DFT results

amorphous InGaZnO4 of low density (4.75 g/cm³), O atom (bonded to 2 In, 1 Ga and 1 Zn; 3.06 Å from the defect) at interstitial H (charge -1; as a hydroxyl; nearest metals Zn at 2.5 Å, In at 2.6 Å, Zn at 2.6 Å, In at 3.0 Å and Zn at 3.0 Å) by r²SCAN (remark: such values missed their lab check; a learned potential made the glass; it may ionize in a larger cell; metals trap two of the electrons, and in HSE06 such forms are almost never as stable as charge +1) → quadrupole coupling C_Q of ¹⁷O -2.52 MHz, field-gradient asymmetry η 0.62